reaction SiOCH(CH2N(CH3)2)(CH3)* → dmap* + Si* on Ni/Si-terminated NiSi(010) (axes b < a < c), dmap: 1-dimethylamino-2-propoxide | rev-vdW-DF2 (remark: this method missed its lab check) | transition-state energy relative to the adsorbed reactant: 0.83 eV